First-principles data

gas-phase reaction WO2(OiPr)2 → WO2(OH)(OiPr) + propene by r²SCAN-D4//PBE0-D3(BJ) (remark: not checked against measurements) → reaction enthalpy at 298 K 79.3 kJ/mol
a free-standing (101) film of 4 cation layers cut from anatase (I41/amd) TiO2, 2×1 cell, with 2 HF taken up on each face per 39 Å² cell by r²SCAN+rVV10 (remark: the same calculation in HSE06 missed its lab check; sensitive to the arrangement of H; the k-mesh can miss a band edge) → ionisation energy (from the bulk band edge, mean of both faces) 7.85 eV
gas-phase negative ion formation via e⁻ + WO2I2 → WOI2⁻ + O by CCSD(T)//ωB97X-D3(BJ) (remark: not checked against measurements; some of this molecule's thresholds have a large triples correction) → thermochemical threshold energy at 0 K 4.87 eV
beta-Ta2H (space group C222), r2SCAN structure, axes a < b < c by LAK + Boltzmann transport with a constant relaxation time (remark: the same calculation in r2SCAN missed its lab check on Hall coefficients for a constant mean free path) → ordinary weak-field Hall coefficient at 295 K (negative if electron-like) (field along a) 1.32 ×10⁻¹⁰ m³/C, ordinary weak-field Hall coefficient at 295 K (negative if electron-like) (field along b) 0.712 ×10⁻¹⁰ m³/C, ordinary weak-field Hall coefficient at 295 K (negative if electron-like) (field along c) 0.041 ×10⁻¹⁰ m³/C, ordinary weak-field Hall coefficient at 295 K (negative if electron-like) (averaged over directions) 0.692 ×10⁻¹⁰ m³/C
the reaction TiCl4(g) + 4 SiH2I2(g) → TiSi2(s) + 2 SiCl2(g) + 8 HI(g) by ωB97M-V with measured sublimation enthalpies and rev-vdW-DF2's formation energy of the solid (remark: this method missed its lab check) → reaction enthalpy at 298 K 6.45 eV
AlRu (space group Pm-3m), freestanding 1.12 nm thick membrane with (111) surface orientation, made, 13 atomic layers, both faces Al-terminated, with 6.5 N atoms/nm² adsorbed in an ordered layer on the top face, 300 K, current along [1-21] by RPBE on rescaled r²SCAN geometries (remark: not checked against measurements) → ballistic conductance per width 8.77 G₀/nm, ballistic conductance per cross-sectional area 0.599 ×10¹⁵ S/m², ratio to the bulk's ballistic conductance per area 0.450, ratio to the bulk's conductivity (at the same constant relaxation time) 0.204, ratio to the clean film's ballistic conductance (along the same crystal direction) 0.836
Al/Rh-terminated RhAl(110) with adsorbed SiC by rev-vdW-DF2 (remark: this method missed its lab check) → formation energy (against CH4(g), SiH4(g) and H2(g)) 2.03 eV
perovskite compound CaHfO3, (110) film at 0% biaxial strain, space group P-1, pseudocubic axes a ≤ b, single domain at 0 K and fixed strain by DFT (LDA) (remark: not checked against measurements) → permittivity between fields of ±1 MV/cm (normal to the film) 34.9, polarization induced by 1 MV/cm (normal to the film) 3.00 μC/cm², energy density stored at 1 MV/cm (normal to the film) 1.50 J/cm³